When orthorhombic BaOs2Si2 (Fddd) is calculated with DFT-r2SCAN, the mean Bader basin volume (Ba) is 24.6 Å³, the mean Bader basin volume (Os) is 25.8 Å³ and the mean Bader basin volume (Si) is 13.2 Å³.

We ran r²SCAN+rVV10 on trigonal ordered Rb0.5K0.5HgAs (P-3m1) and found that its mean Bader basin volume (Rb) is 28.6 Å³, its mean Bader basin volume (K) is 21.4 Å³, its mean Bader basin volume (Hg) is 31.3 Å³ and its mean Bader basin volume (As) is 34.1 Å³.

We ran DFT-r2SCAN on rhombohedral KGdO2 (R-3m) and found that its mean Bader basin volume (K) is 18.9 Å³, its mean Bader basin volume (Gd) is 15.0 Å³ and its mean Bader basin volume (O) is 16.3 Å³.

We ran DFT-r2SCAN on tetragonal MgPd5Si (P4/mmm) and found that its mean Bader basin volume (Mg) is 5.5 Å³, its mean Bader basin volume (Pd) is 18.3 Å³ and its mean Bader basin volume (Si) is 9.7 Å³.

When monoclinic MgWO4 (P2/c) is calculated with DFT-r2SCAN, the mean Bader basin volume (Mg) is 4.7 Å³, the mean Bader basin volume (W) is 9.0 Å³ and the mean Bader basin volume (O) is 14.8 Å³.

We ran DFT-r2SCAN on α-Ca and found that its mean Bader basin volume (Ca) is 42.7 Å³.

When hexagonal Ba3PdIn3Sn2 (P-62m) is calculated with DFT-r2SCAN, the mean Bader basin volume (Ba) is 28.4 Å³, the mean Bader basin volume (Pd) is 28.1 Å³, the mean Bader basin volume (In) is 29.9 Å³ and the mean Bader basin volume (Sn) is 39.1 Å³.

When rhombohedral K5H4Br (R-3m) is calculated with r²SCAN+rVV10, the mean Bader basin volume (K) is 23.8 Å³, the mean Bader basin volume (H) is 22.1 Å³ and the mean Bader basin volume (Br) is 41.5 Å³.

We ran DFT-r2SCAN on rhombohedral Rb3TeO3F3 (R3) and found that its mean Bader basin volume (Rb) is 26.4 Å³, its mean Bader basin volume (Te) is 9.0 Å³, its mean Bader basin volume (O) is 18.6 Å³ and its mean Bader basin volume (F) is 15.5 Å³.

We ran DFT-r2SCAN on trigonal Mg6IrPt2 (P-3m1) and found that its mean Bader basin volume (Mg) is 6.1 Å³, its mean Bader basin volume (Ir) is 30.4 Å³ and its mean Bader basin volume (Pt) is 41.9 Å³.

We ran r²SCAN+U on orthorhombic Ac2FeSbO7 (Imma) and found that its mean Bader basin volume (Fe) is 8.5 Å³, its mean Bader basin volume (Ac) is 20.6 Å³, its mean Bader basin volume (Sb) is 9.5 Å³ and its mean Bader basin volume (O) is 14.0 Å³.

When Ca2Pd4AuAs3 (P-4m2) is calculated with DFT-r2SCAN, the mean Bader basin volume (Ca) is 14.0 Å³, the mean Bader basin volume (Pd) is 20.1 Å³, the mean Bader basin volume (Au) is 22.2 Å³ and the mean Bader basin volume (As) is 20.6 Å³.

When YSc5Mg6 (Immm) is calculated with DFT-r2SCAN, the mean Bader basin volume (Y) is 22.6 Å³, the mean Bader basin volume (Sc) is 18.5 Å³ and the mean Bader basin volume (Mg) is 28.9 Å³.

We ran DFT-r2SCAN on triclinic PtAg2Au2 (P-1) and found that its mean Bader basin volume (Pt) is 18.1 Å³, its mean Bader basin volume (Ag) is 15.3 Å³ and its mean Bader basin volume (Au) is 18.0 Å³.

We ran DFT-r2SCAN on monoclinic Ca2RuGe2 (C2/m) and found that its mean Bader basin volume (Ca) is 14.6 Å³, its mean Bader basin volume (Ru) is 23.6 Å³ and its mean Bader basin volume (Ge) is 27.7 Å³.

When bct In is calculated with DFT-r2SCAN, the mean Bader basin volume (In) is 26.3 Å³.

When Lu4O4Se3 (Amm2) is calculated with DFT-r2SCAN, the mean Bader basin volume (Lu) is 12.8 Å³, the mean Bader basin volume (O) is 13.2 Å³ and the mean Bader basin volume (Se) is 27.7 Å³.

When tetragonal LuNi2Ge2 (I4/mmm) is calculated with DFT-r2SCAN, the mean Bader basin volume (Lu) is 14.7 Å³, the mean Bader basin volume (Ni) is 13.6 Å³ and the mean Bader basin volume (Ge) is 17.6 Å³.

When triclinic C8H14N4O (P-1) is calculated with r²SCAN+rVV10, the mean Bader basin volume (C) is 8.0 Å³, the mean Bader basin volume (H) is 6.1 Å³, the mean Bader basin volume (O) is 18.1 Å³ and the mean Bader basin volume (N) is 13.8 Å³.

When tetragonal Ta2SiH (I4/mcm) is calculated with DFT-r2SCAN, the mean Bader basin volume (Ta) is 14.5 Å³, the mean Bader basin volume (Si) is 16.2 Å³ and the mean Bader basin volume (H) is 4.5 Å³.

When tetragonal TiIrGa5 (P4/mmm) is calculated with DFT-r2SCAN, the mean Bader basin volume (Ti) is 11.3 Å³, the mean Bader basin volume (Ir) is 21.8 Å³ and the mean Bader basin volume (Ga) is 16.0 Å³.

We ran r²SCAN+U+rVV10 on orthorhombic Rb3Ti2Br9 (Cmc21) and found that its mean Bader basin volume (Rb) is 29.2 Å³, its mean Bader basin volume (Ti) is 10.3 Å³ and its mean Bader basin volume (Br) is 37.1 Å³.

When orthorhombic RaSrCo2O6 (Amm2) is calculated with r²SCAN+U, the mean Bader basin volume (Ra) is 24.2 Å³, the mean Bader basin volume (Sr) is 17.8 Å³, the mean Bader basin volume (Co) is 6.5 Å³ and the mean Bader basin volume (O) is 12.6 Å³.

We ran DFT-r2SCAN on monoclinic Au8Al2Bi (C2/m) and found that its mean Bader basin volume (Au) is 21.0 Å³, its mean Bader basin volume (Al) is 6.2 Å³ and its mean Bader basin volume (Bi) is 22.8 Å³.

We ran r²SCAN+rVV10 on monoclinic C10H22O4 (P21/c) and found that its mean Bader basin volume (C) is 7.7 Å³, its mean Bader basin volume (H) is 5.7 Å³ and its mean Bader basin volume (O) is 15.5 Å³.

When tetragonal Tl4PbSe3 (P4/ncc) is calculated with r²SCAN+rVV10, the mean Bader basin volume (Tl) is 27.8 Å³, the mean Bader basin volume (Pb) is 25.9 Å³ and the mean Bader basin volume (Se) is 31.0 Å³.

When orthorhombic Zr4IrPd (Cmmm) is calculated with DFT-r2SCAN, the mean Bader basin volume (Zr) is 16.8 Å³, the mean Bader basin volume (Ir) is 26.4 Å³ and the mean Bader basin volume (Pd) is 21.8 Å³.

We ran DFT-r2SCAN on triclinic BaV10S16 (P-1) and found that its mean Bader basin volume (Ba) is 27.1 Å³, its mean Bader basin volume (V) is 9.5 Å³ and its mean Bader basin volume (S) is 23.6 Å³.

We ran DFT-r2SCAN on monoclinic InGa4Sn2 (C2/c) and found that its mean Bader basin volume (In) is 25.5 Å³, its mean Bader basin volume (Ga) is 21.3 Å³ and its mean Bader basin volume (Sn) is 27.6 Å³.

We ran DFT-r2SCAN on ThSi2-type PuSi2 and found that its mean Bader basin volume (Pu) is 20.6 Å³ and its mean Bader basin volume (Si) is 18.1 Å³.

We ran r²SCAN+U on triclinic Bi6Zn3Fe4O24 (P-1) and found that its mean Bader basin volume (Bi) is 14.0 Å³, its mean Bader basin volume (Zn) is 11.5 Å³, its mean Bader basin volume (Fe) is 7.8 Å³ and its mean Bader basin volume (O) is 14.5 Å³.

When BaPdUO6 (P-31c) is calculated with DFT-r2SCAN, the mean Bader basin volume (Ba) is 26.3 Å³, the mean Bader basin volume (Pd) is 11.2 Å³, the mean Bader basin volume (U) is 14.5 Å³ and the mean Bader basin volume (O) is 15.8 Å³.